DFT results

We ran DFT-LDA on a substitutional Sb atom (Sb_{Ni}) in face-centered cubic nickel (1 in 27) (remark: doubtful) and found that its energy of substitution is -0.29 eV.